Calculated properties

When TiMo2NbS8 in Imm2 is calculated with PBEsol+DMFT, the highest long-lived on-site d-electron moment in the paramagnetic (PM) phase is 0.264 μ_B and the largest unscreened (instantaneous) d-shell local moment is 1.739 μ_B.
We ran HSE06 on an intermetallic SrZnGa2(0 1 0) slab in Cmcm, orthorhombic (d_slab = 10.6 Å) (remark: doubtful: it includes the strain energy of another functional's geometry) and found that its surface formation energy is 0.6 J/m².